rock-salt MnO was studied in HSE, where its narrowing of the HSE06 gap on aligning the spins equals 1.65 eV and its HSE06 gap with parallel spins equals 1.25 eV.

Within GGA-PBE, NaBrF4 in I4/mcm, tetragonal is found to have a shear modulus of 9.6 GPa and a Young's modulus of 25 GPa.

RhTeCl in R3m, rhombohedral was studied in r2SCAN+rVV10, where its density equals 6.27 g/cm³, its energy above competing phases equals -35 meV/atom and its cohesive energy equals 3.91 eV/atom.

RbLiFe2O4 in P6322 was studied in r²SCAN, where its density equals 3.56 g/cm³, its energy above competing phases equals 12 meV/atom and its cohesive energy equals 4.72 eV/atom.